1. In3S in R-3m: N12 electronic density of states near the Fermi level (within about 0.4 eV) 0.376 states/eV per atom
2. Ni5Si2 in Cccm, neutral Ni vacancy (13-fold site), 28-atom cell: SCAN+rVV10 electronic density of states near the Fermi level (within about 0.4 eV) 0.556 states/eV per atom
3. ZrTiNbN3 in C2/c, neutral antisite niobium on the zirconium sublattice, 36-atom cell: HSE electronic density of states near the Fermi level (within about 0.4 eV) 0.314 states/eV per atom
4. W2Ir9Ni in P4/mmm, neutral tungsten vacancy, 48-atom cell: GGA-PBEsol electronic density of states near the Fermi level (within about 0.4 eV) 0.870 states/eV per atom
5. CoPdAu2In in P3m1, neutral antisite cobalt on the gold sublattice (8-fold site), 30-atom cell: r²SCAN electronic density of states near the Fermi level (within about 0.4 eV) 0.478 states/eV per atom, degree of spin polarisation around EF -2.84 %, total magnetization of the cell 2.102 μB, largest local spin magnetic moment μ_spin 2.144 μB
6. RuZnSn4 in I4/mcm, Cu substituting for Ru, 1 in 4: GGA-PBEsol (remark: doubtful) electronic density of states near the Fermi level (within about 0.4 eV) 0.414 states/eV per atom
7. BaMg2Ga6 in Immm: WC electronic density of states near the Fermi level (within about 0.4 eV) 0.325 states/eV per atom
8. Sc2HfPd3Ge3 in Amm2, neutral germanium vacancy (next to 2 Hf, 3 Pd and 4 Sc), 36-atom cell: r2SCAN+SOC electronic density of states near the Fermi level (within about 0.4 eV) 0.518 states/eV per atom